Computed values

At the AMSET without the carriers' screening of phonons (r2SCAN's bands fitted to HSE06's, with spin-orbit coupling) level, Mg3HgTe4 (space group No. 121) (temperature: 600, bands: hse06, carriers: holes, doping: 19) shows a S (AMSET, p = 10¹⁹ cm⁻³, T = 600 K) of 422 μV/K, a p-type PF_max (AMSET, 600 K) of 8.1 μW/(cm K²), a (S²σ)_max for hole doping along the highest-PF axis (AMSET, T = 600 K) of 8.2 μW/(cm K²), an AMSET peak σS² along the most favorable axis divided by σS² along the least favorable axis at equal p-type doping and 600 K of 1.1 and a peak p-type ZT at 600 K with an assumed lattice thermal conductivity of 0.37.
At the a thermal average over PBEsol's bands (fitted to HSE06's) level, TbHBr2 (space group No. 194) shows an electron conductivity effective mass (HSE06) of 1.118 m_0.